DFT results

Crystal  Space group  Case  Method  Remark  Result
BaCa₂Br₆  P3̄1m, trigonal  -  PET-OMat-S (machine-learned potential)  -  E_form -2.24 eV atom⁻¹
Pt3Se4Te2  Cm  -  vdW-DF3-opt2  doubtful: it includes the strain energy of another functional's geometry  E_form -0.34 eV atom⁻¹
In₂AlAsSb₂  P3m1, trigonal  substitutional Si on the Al site (Si(Al)) (next to 4 Sb), 25% Si  TM  doubtful  net spin magnetic moment per cell 0.145 Bohr magnetons; maximum local spin moment 0.033 Bohr magnetons
KNaTaNbO6  Pmmm  -  rSCAN  doubtful: it includes the strain energy of another functional's geometry  E_form -2.79 eV atom⁻¹
HfPdAgAl  F4̄3m, cubic  -  PBEsol  -  mean density of states in a window of roughly ±0.2 eV centred on EF 0.398 states/eV per atom; average electron speed at the Fermi level 5.208 10⁵ m/s; isotropic shear modulus μ (Hill approximation) 27.33 GPa; modulus of elasticity (Hill average) 77.38 GPa; elastic constant C11 165.5 GPa; elastic constant C12 147.2 GPa
ZrBrCl  P2₁/m, monoclinic  isolated sheet, 2 layers  r2SCAN+D3(BJ)  -  electron affinity (EA) 4.03 eV
tetragonal BaMoO₄  -  substitutional Ag on the Mo site (Ag(Mo)), 1 in 4  r²SCAN  -  substitution energy 14.06 eV
CaZr₄Zn₅  P4/mmm, tetragonal  -  PBEsol  -  elastic constant C33 127.9 GPa; elastic constant C44 58.70 GPa; Poisson's ratio νH in the Hill approximation 0.303; vL (polycrystal) 4.785 km/s; S-wave velocity of the polycrystalline material 2.543 km/s; Debye temperature (elastic) 318.5 K
Ru₃PtPd₂Si₃  Pm, monoclinic  neutral Si-on-Pd antisite defect (Si(Pd)) (3-fold site), 36-atom cell, from the pure elements  r²SCAN  doubtful: the cell, or its vacuum, may be too small for this result  energy of formation -0.14 eV
(101̄0) U₂Ni₃Al surface  P6₃/mmc, hexagonal  4.5 Å film  r²SCAN  -  net magnetic moment μ 1.00 μB/atom
Sr₂AgCu₃Sb₄  P4̄m2, tetragonal  -  PBEsol  -  mean density of states in a window of roughly ±0.4 eV centred on EF 0.310 states/eV per atom
(1 1 0) CaNbRh₂ surface  P4/mmm, tetragonal  11.1 Å film  rev-vdW-DF2  -  mean density of states in a window of roughly ±0.2 eV centred on EF 0.798 states/eV per atom